| Compound | Space group | Theory | Result |
|---|---|---|---|
| Ta3MoMn2 | P4/mmm | DFT (r2SCAN) | magnitude of the Mn quadrupole coupling constant 13.9 MHz; highest zero-field quadrupole resonance frequency of the Mn nuclei 4.16 MHz |
| NaAmP2S6 | P-1 | r2SCAN shifted to the HSE06 gap | calculated E_onset − Eg 0.06 eV; direct optical absorption onset E_onset at 10 μm⁻¹ 4.82 eV; α_direct at λ = 589 nm 6.8 per μm; ideal solar cell efficiency for a 0.5 μm thick absorber with direct absorption only 26.3 % |
| LiAc2RuO6 | C2/m | DFT (r2SCAN) | E above hull 0.0 meV atom⁻¹; cohesion energy 5.92 eV per atom; calculated density 8.64 g cm⁻³; E_form (SOC) -2.715 eV per atom |
| SrAgGaF6 | P-31c | DFT (r2SCAN) | E above hull 68 meV atom⁻¹; cohesion energy 4.35 eV per atom; calculated density 4.81 g cm⁻³ |
| NbAsO4 | P-1 | r2SCAN+rVV10 | atomic volume 13.6 A^3/atom |
| Na3Th2PuN6 | C2/m | hybrid DFT (HSE06) | calculated electronic band gap 1.54 eV |
| PdC8O2N2H10I2 | P-1 | hybrid DFT (HSE06) | calculated electronic band gap 3.45 eV |
| La6Al2N | Fm-3m | DFT (r2SCAN) | log-log slope of magnetic moment versus volume 0.29; B 41.1 GPa |
| ZrTiAl4 | F-43m | DFT (r2SCAN) | Zr-4d N(EF) per eV per Zr atom 0.45; Ti-3d N(EF) per eV per Ti atom 0.59; Al-3p N(EF) per eV per Al atom 0.019 |
| Ni2IrCu | Cmmm | DFT (r2SCAN) | formation energy from the elements 0.03 eV per atom |
| Hf2NbZn | P4/mmm | DFT (r2SCAN) | real relative permittivity (n² − k²) at 633 nm 1.7; imaginary dielectric function ε2(633 nm) 16 |
| Rh2PtSn2 | Cmc21 | DFT (r2SCAN) | electronic density of states at the Fermi level N(EF) 0.42 per eV per atom |
| Rb3BiV2O8 | P-3m1 | DFT (r2SCAN) | E above hull 0.0 meV atom⁻¹; cohesion energy 4.92 eV per atom; calculated density 4.60 g cm⁻³; E_form (SOC) -2.262 eV per atom |
| Sc3ZrSn2C2 | P3m1 | DFT (r2SCAN) | formation energy from the elements -0.82 eV per atom |
| BaMgAu2In | I-4m2 | DFT (r2SCAN) | closest Au–In contact distance 2.82 Å; closest Mg–Au contact distance 2.82 Å; closest Ba–Au contact distance 3.52 Å |
| LaY3Pd4 | Pm | DFT (r2SCAN) | La-5d N(EF) per eV per La atom 0.96; La-4f N(EF) per eV per La atom 0.093; Y-4d N(EF) per eV per Y atom 0.84; Pd-4d N(EF) per eV per Pd atom 0.10 |
| AgF | P-6m2 | DFT (r2SCAN) | electron band mass 0.40 mₑ |
| Na2MnPd2O6 | C2/m | r2SCAN+U | E above hull 107 meV atom⁻¹; calculated density 5.13 g cm⁻³ |
| La4Pt2Ga5 | P2/m | DFT (r2SCAN) | atomic volume 24.2 A^3/atom |
| LaRh3Ge2 | P6/mmm | DFT (r2SCAN) | σ_abs/V for a small spherical nanoparticle in water at λ = 400–700 nm 18 μm²/μm³; σ_abs/V for a small spherical nanoparticle in water at λ = 700–1350 nm 4.4 μm²/μm³ |
| LaCeBr4 | P2/m | r2SCAN+rVV10 | La magnetic moment 0.06 Bohr magnetons; Ce magnetic moment 1.33 Bohr magnetons |
| Ba2PtBi5 | I4mm | r2SCAN+rVV10 | bismuth 6p occupation number per atom 3.6; occupied Bi 6p band center relative to the Fermi level -2.40 eV |
| EuIrIn4 | Cmcm | DFT (r2SCAN) | mean Eu Bader volume 21.2 Å^3; mean Ir Bader volume 25.2 Å^3; mean In Bader volume 23.9 Å^3 |
| SrYPt2Zn2 | P-3m1 | DFT (r2SCAN) | σ_abs/V for a small spherical nanoparticle in water at λ = 400–700 nm 22 μm²/μm³; σ_abs/V for a small spherical nanoparticle in water at λ = 700–1350 nm 6.3 μm²/μm³ |